First-principles data

Calculations on hexagonal Ti2Cu3Ag [P-6m2, hexagonal] with RPA@r²SCAN yield an enthalpy of mixing ΔH_mix from the P6/mmm end members TiCu2 and TiAg2 of 9.490 meV atom⁻¹.